1. gas-phase dissociative electron attachment e⁻ + Co(CO)(NO)(PMe3) → Co(CO)(NO)⁻ + PMe3: PBE0-D3(BJ)//ωB97X-D3(BJ) (remark: not checked against measurements) thermochemical onset at 0 K 0.14 eV
2. gas-phase dissociative ionization e⁻ + TeMe(NEt2) → TeMe + NEt2⁺ (rearranged) + 2 e⁻: CCSD(T)//ωB97X-D3(BJ) (remark: not checked against measurements) thermochemical onset at 0 K 6.84 eV
3. reaction WOCl4(py)(g) + e⁻ → WCl4(py)(g) + O⁻(g), py: pyridine: ωB97M-V//ωB97X-D3(BJ) (remark: not checked against measurements) thermochemical onset at 0 K 4.07 eV
4. gas-phase dissociative ionization e⁻ + Te(tBu)Cl → TeCl⁺ + tBu + 2 e⁻: CCSD(T)//ωB97X-D3(BJ) (remark: not checked against measurements) thermochemical onset at 0 K 10.98 eV
5. the gas-phase dissociative ionization e⁻ + YCl3(thf) → YCl2(thf) + Cl⁺ + 2 e⁻, thf: tetrahydrofuran: ωB97M-V//ωB97X-D3(BJ) (remark: not checked against measurements) thermochemical onset at 0 K 18.72 eV
6. process e⁻ + Nb(vinyl)F4(g) → NbF4(g) + C2H3⁺(g) + 2 e⁻: CCSD(T)//ωB97X-D3(BJ) (remark: not checked against measurements) thermochemical onset at 0 K 11.39 eV
7. gas-phase dissociative electron attachment e⁻ + BH(tBu)2 → BH(tBu) + tBu⁻: B2GP-PLYP-D3(BJ)//ωB97X-D3(BJ) (remark: not checked against measurements) thermochemical onset at 0 K 4.03 eV
8. the gas-phase ion-pair formation e⁻ + CoCp(thf) → CoCp⁻ + THF⁺ + e⁻, thf: tetrahydrofuran: ωB97M-V//ωB97X-D3(BJ) (remark: not checked against measurements; a structure keeps a stray imaginary mode) thermochemical onset at 0 K 9.62 eV
9. the gas-phase dissociative ionization e⁻ + Ga(NMe2)2 → Ga(NMe2) + NMe2⁺ (rearranged) + 2 e⁻: B2GP-PLYP-D3(BJ)//ωB97X-D3(BJ) (remark: not checked against measurements) thermochemical onset at 0 K 6.81 eV
10. gas-phase dissociative electron attachment e⁻ + YH(NMe2)2 → YH(NMe2)⁻ + NMe2: B2GP-PLYP-D3(BJ)//ωB97X-D3(BJ) (remark: not checked against measurements) thermochemical onset at 0 K 2.99 eV
11. gas-phase dissociative ionization e⁻ + TePhCl → TePh⁺ + Cl + 2 e⁻: CCSD(T)//ωB97X-D3(BJ) (remark: not checked against measurements) thermochemical onset at 0 K 10.53 eV
12. gas-phase dissociative ionization e⁻ + PMe2(SiMe3) → PMe(SiMe3)⁺ (rearranged) + CH3 + 2 e⁻: r2SCAN-D4//ωB97X-D3(BJ) (remark: not checked against measurements) thermochemical onset at 0 K 9.79 eV
13. gas-phase dissociative electron attachment e⁻ + Sc(NH2)(OiPr)2 → Sc(NH2)(OiPr) + OiPr⁻: PBE0-D3(BJ)//ωB97X-D3(BJ) (remark: not checked against measurements) thermochemical onset at 0 K 3.25 eV
14. the gas-phase ion-pair formation e⁻ + As(NH2)(NHtBu)2 → As(NHtBu)2⁺ + NH2⁻ + e⁻: B2GP-PLYP-D3(BJ)//ωB97X-D3(BJ) (remark: not checked against measurements) thermochemical onset at 0 K 7.72 eV
15. gas-phase dissociative electron attachment e⁻ + NbCl4(OiPr) → NbCl3(OiPr) + Cl⁻: PBE0-D3(BJ)//ωB97X-D3(BJ) (remark: not checked against measurements) thermochemical onset at 0 K -0.31 eV
16. ion-pair channel of gas-phase MoCl5(thf) under electron impact, e⁻ + MoCl5(thf) → MoCl5⁻ + C4H8O•⁺ + e⁻, thf: tetrahydrofuran: r2SCAN-D4//ωB97X-D3(BJ) (remark: not checked against measurements) thermochemical onset at 0 K 5.90 eV
17. gas-phase dissociative electron attachment e⁻ + CoCp(vtms) → CoCp⁻ + SiMe3(vinyl), vtms: vinyltrimethylsilane: B2GP-PLYP-D3(BJ)//ωB97X-D3(BJ) (remark: not checked against measurements; spin-contaminated; a structure keeps a stray imaginary mode) thermochemical onset at 0 K 0.72 eV
18. gas-phase DEA channel Ni(O2CH)2 + e⁻ → Ni(O2CH) + O2CH⁻: CCSD(T)//ωB97X-D3(BJ) (remark: not checked against measurements; a ground state's spin is unsure) thermochemical onset at 0 K 0.78 eV
19. the gas-phase dissociative ionization e⁻ + MoO2Cl2(OH2) → MoO2Cl2 + H2O⁺ + 2 e⁻: CCSD(T)//ωB97X-D3(BJ) (remark: not checked against measurements; some of this molecule's thresholds have a large triples correction) thermochemical onset at 0 K 12.91 eV
20. gas-phase dissociative ionization e⁻ + SnMe3(NiPr2) → SnMe3 + NiPr2⁺ (rearranged) + 2 e⁻: PBE0-D3(BJ)//ωB97X-D3(BJ) (remark: not checked against measurements) thermochemical onset at 0 K 7.16 eV
21. gas-phase dissociative ionization e⁻ + GeCl3(NMe2) → GeCl3 + NMe2⁺ (rearranged) + 2 e⁻: ωB97M-V//ωB97X-D3(BJ) (remark: not checked against measurements) thermochemical onset at 0 K 8.80 eV
22. gas-phase dissociative ionization e⁻ + Te(NEt2)(OH) → Te(OH)⁺ + NEt2 + 2 e⁻: PBE0-D3(BJ)//ωB97X-D3(BJ) (remark: not checked against measurements) thermochemical onset at 0 K 10.47 eV
23. gas-phase dissociative ionization e⁻ + VCl3(NHMe) → VCl2(NHMe)⁺ + Cl + 2 e⁻: CCSD(T)//ωB97X-D3(BJ) (remark: not checked against measurements; some of this molecule's thresholds have a large triples correction; spin-contaminated) thermochemical onset at 0 K 11.73 eV
24. gas-phase dissociative electron attachment e⁻ + Zr(SiH3)(NMe2)3 → Zr(SiH3)(NMe2)2 + NMe2⁻: B2GP-PLYP-D3(BJ)//ωB97X-D3(BJ) (remark: not checked against measurements) thermochemical onset at 0 K 3.70 eV
25. gas-phase dissociative electron attachment e⁻ + Co(EtCp)H → Co(EtCp) + H⁻: CCSD(T)//ωB97X-D3(BJ) (remark: not checked against measurements) thermochemical onset at 0 K 2.26 eV
26. the gas-phase ion-pair formation e⁻ + SnH(OMe)3 → Sn(OMe)3⁺ + H⁻ + e⁻: CCSD(T)//ωB97X-D3(BJ) (remark: not checked against measurements) thermochemical onset at 0 K 9.85 eV
27. gas-phase dissociative electron attachment e⁻ + BH(iPr)2 → B(iPr)2⁻ + H: ωB97M-V//ωB97X-D3(BJ) (remark: not checked against measurements) thermochemical onset at 0 K 4.19 eV
28. ion-pair channel of gas-phase WOCl4(thf) under electron impact, e⁻ + WOCl4(thf) → WOCl4⁻ + C4H8O•⁺ + e⁻, thf: tetrahydrofuran: ωB97M-V//ωB97X-D3(BJ) (remark: not checked against measurements) thermochemical onset at 0 K 6.30 eV
29. the gas-phase ion-pair formation e⁻ + Al(CH2tBu)Cl2 → Al(CH2tBu)Cl⁺ + Cl⁻ + e⁻: CCSD(T)//ωB97X-D3(BJ) (remark: not checked against measurements) thermochemical onset at 0 K 7.99 eV
30. gas-phase dissociative ionization e⁻ + Mg(NEtMe)2 → Mg(NEtMe) + NEtMe⁺ (rearranged) + 2 e⁻: B2GP-PLYP-D3(BJ)//ωB97X-D3(BJ) (remark: not checked against measurements) thermochemical onset at 0 K 8.14 eV
31. the gas-phase ion-pair formation e⁻ + TiCl3(Me-amd) → TiCl2(Me-amd)⁺ + Cl⁻ + e⁻, Me-amd: N,N'-dimethylacetamidinato: r2SCAN-D4//ωB97X-D3(BJ) (remark: not checked against measurements) thermochemical onset at 0 K 6.62 eV
32. gas-phase dissociative ionization e⁻ + WF5(SMe) → WF5 + SMe⁺ (rearranged) + 2 e⁻: B2GP-PLYP-D3(BJ)//ωB97X-D3(BJ) (remark: not checked against measurements) thermochemical onset at 0 K 10.39 eV